Computed values

When a Zn atom (bonded to 5 O; 3.44 Å from the defect) at interstitial H (charge +1; as a hydroxyl; nearest metals Ga at 2.3 Å, Ga at 2.4 Å, Zn at 2.6 Å, Zn at 2.6 Å and Ga at 2.9 Å) in amorphous InGaZnO4 (a-InGaZnO4) is calculated with DFT-r2SCAN (remark: not checked against measurements; a learned potential made the glass; without the cell's charged background, about 0.2 eV higher per unit of positive charge; with the core hole its sign may differ), the initial-state ΔBE(Zn 1s) vs. the Zn mean in the defect-free film is -0.34 eV and the initial-state chemical shift of the Zn 1s XPS binding energy from the same atom's defect-free value is 0.11 eV.